Simulation summary

formula & symmetry & system & functional & remark & result & experiment \\
\hline
WMn & Pm-3m & - & GGA-PBE & doubtful & longitudinal sound velocity v$_{l}$ (polycrystalline) 5.074 km/s; polycrystalline transverse sound velocity 2.124 km/s; Debye temperature from elastic constants 300.8 K & - \\
TiRuO$_{4}$ & Pmn2$_{1}$ & -2.25% strain along [001], no Poisson relaxation & GGA-PBEsol & - & average nearest-neighbor distance ⟨d$_{NN}$⟩ 1.929 Å; minimum distance from O to its nearest neighbors 1.895 Å; longest O–neighbour distance in the first coordination sphere 1.964 Å & - \\
B$_{3}$As$_{2}$Sb & Imm2 & Cm ordering & GGA-PBE & - & average volume per atom 15 Å³/atom & - \\
In$_{2}$GaAlO$_{6}$ & Cm & biaxially strained by -3.6% in the (100) plane & r2SCAN meta-GGA & - & average volume per atom 11 Å³/atom & - \\
rhombohedral Bi & - & - & WC & - & density of electronic states g(E) within roughly 0.2 eV on either side of the Fermi level 0.115 states/eV per atom & - \\
L10 PdZn & P4/mmm & +2% strain along [100], no Poisson relaxation & GGA-PBEsol & without LO-TO splitting & ω$_{max}$(Γ) 204 cm-1 & - \\
PbSi$_{5}$C$_{5}$Sn & P3m1 & - & SevenNet-l3i5 (machine-learned potential) & - & compression modulus 122 GPa & - \\
In$_{4}$NPAs$_{2}$ & I-4 & - & PBE+D4 & - & average volume per atom 24 Å³/atom & - \\
Zr$_{3}$Sn & Fm-3m & same cell size and shape as Ti$_{3}$Sn & GGA-PBEsol & - & lowest optical phonon frequency at Γ (imaginary shown as negative) 173.0 cm-1 & - \\
WMo$_{5}$ & C2/m & - & WC & - & calculated VBM–CBM gap 0.0 eV & - \\
Sr$_{2}$HfTiO$_{6}$ & Pmm2 & biaxially strained by +1.5% in the (010) plane & GGA-PBEsol & - & average volume per atom 13 Å³/atom & - \\
TiPtS$_{2}$Se$_{2}$ & P2/m & - & PBE+D3(BJ) & - & lattice parameter a 5.683 Å; b-axis length 3.544 Å; c-axis length 5.899 Å; mass per unit volume 6.516 g/cc; average nearest-neighbor distance ⟨d$_{NN}$⟩ 2.456 Å; lattice parameter β (conventional cell) 94.19 degrees & - \\
InSb-IV & Cmcm & +1.6% uniaxial strain along [001] & GGA-PBEsol & - & lattice parameter a 6.018 Å; b-axis length 6.209 Å; c-axis length 17.55 Å; mass per unit volume 7.188 g/cc; average nearest-neighbor distance ⟨d$_{NN}$⟩ 2.988 Å; minimum distance from Sb to its nearest neighbors 2.940 Å & unstrained InSb (cubic, F-43m): density 5.78 g/cm³ \\
Sn$_{3}$Ge$_{4}$Si$_{3}$ & R3m & +5.4% shear deformation between [1-100] and [0001] & GGA-PBE & - & strain energy 8.053 meV/atom; shear stress component 1.770 GPa & - \\
LaScO$_{3}$ & P3m1 & at p = 4 GPa & rSCAN & - & CBM effective mass 1.00 m_e & - \\
Ge4STe3 & Pm & - & r2SCAN meta-GGA & - & harmonic average of the effective mass of holes over crystal directions 0.093 m_e & - \\
ZrTi$_{3}$O$_{8}$ & Cm & - & GGA-PBEsol & - & harmonic average of the effective mass of holes over crystal directions 2.729 m_e & - \\
potassium hexafluorobismuthate (KBiF6) & P42/mcm, #132 & - & HSE06@PBE & - & calculated minimum direct band gap 5.223 eV & - \\
PbS$_{2}$ & I4/mcm & biaxially strained by -0.5% in the (100) plane & SevenNet-l3i5 (machine-learned potential) & - & average volume per atom 24 Å³/atom & - \\
Mg2ZnO3 & P-3m1 & - & rigid-ion Morse (force field) & - & average volume per atom 11 Å³/atom & - \\
Zn$_{2}$SSe & Ima2 & - & Stillinger-Weber (force field) & - & average volume per atom 21 Å³/atom & - \\
Ba$_{2}$TiTaO$_{6}$ & P4/mmm & - & DFT-LDA & - & density of electronic states g(E) within roughly 0.2 eV on either side of the Fermi level 0.231 states/eV per atom; maximum local spin moment 0.000 μB & - \\
Ce$_{3}$Sn & Pm-3m & - & DFT-LDA & - & density of electronic states g(E) within roughly 0.2 eV on either side of the Fermi level 3.282 states/eV per atom; average band velocity magnitude at E$_{F}$ 1.328 10⁵ m/s; spin polarization near the Fermi level 23.25 %; maximum local spin moment 0.368 μB & - \\
Mo$_{2}$S$_{3}$Se & - & freestanding sheet, biaxial strain ε$_{∥}$ = -0.5% & HSE06@PBE & doubtful & E$_{vac}$ − E$_{CBM}$ 3.4 eV & - \\